Computed values

Q: What does r²SCAN with HSE06 band edges give for Fe_Bi in monoclinic Ag3BiCd2O6 [C2/m, monoclinic] (in equilibrium with the phases into which the crystal would decompose)?
A: The energy of formation for net charge +1 with the electron chemical potential at the VBM is 0.97 eV and the energy of formation for net charge 0 with the electron chemical potential at the VBM is 0.84 eV.

Task: estimate the r²SCAN with spin–orbit coupling result for ScZrMnNi3 [R3m].
Answer: orbital moment per Zr atom (M ∥ c) -0.015 μB, orbital moment per Mn atom (M ∥ c) 0.010 μB, m_orb(Sc) for M ∥ a -0.007 μB and m_orb(Zr) for M ∥ a -0.013 μB